When gaseous FeCl3⁺ (quintet, cation of: iron trichloride) is calculated with ωB97X-D3(BJ) (remark: a ground state's spin is unsure), the shortest center-to-ligand Fe-Cl distance is 2.053 Å, the largest Fe–Cl separation between centre and ligand is 2.161 Å, the narrowest Cl–Fe–Cl angle is 78 ° and the θ_max(Cl–Fe–Cl) is 141 °.